First-principles data

transition-state theory on r²SCAN+rVV10 (no better than guessing on published processes) predicts that the initial uptake of tetrakis(ethylmethylamido)hafnium with no inhibitor on bare TiC(100) vs. a-SiO<sub>2</sub>, σ(OH) = 4.1 nm⁻² (at 10 Pa precursor) (remark: this method missed its lab check on sticking probabilities; first steps on ideal surfaces, not a film's selectivity; one patch of a glass that a learned potential made; the limits are for a further step that takes 1 s or no time; the slab has a lower form; this approach missed its lab check on selectivity; uptake on SiO2 may be too high; uptake on TiC(100) may be too high) has a lower bound on log₁₀(r_TiC(100)/r_SiO<sub>2</sub>) at 250 °C of -2.8, a lower bound on log₁₀(r_TiC(100)/r_SiO<sub>2</sub>) at 350 °C of -5.9, an upper-bound log10 uptake-rate ratio TiC(100)/SiO<sub>2</sub> at 250 °C of 0.0 and an upper-bound log10 uptake-rate ratio TiC(100)/SiO<sub>2</sub> at 350 °C of -0.1.